formula, space group, method, electronic dielectric permittivity ε_el (r2SCAN meta-GGA)
RbCdGeAs2, P-1, r²SCAN, 8.51
Cu2MgSiSe4, Pmn21, r²SCAN, 7.05
(NH4)2NaInF6, Fm-3m, r²SCAN, 2.16
Ca4Al2Si2O11, C2, r²SCAN, 3.21
ordered Hg0.2Cd0.8Te, I-4m2, r²SCAN, 8.47
InSbS2, P21/m, r²SCAN, 8.92
NaY(PO4)F, C2/m, r²SCAN, 2.77